Simulation summary

Crystal  Symmetry  Method  ΔHf [eV per atom]
tetragonal WPd3In2  P4/mmm  PBEsol  -0.23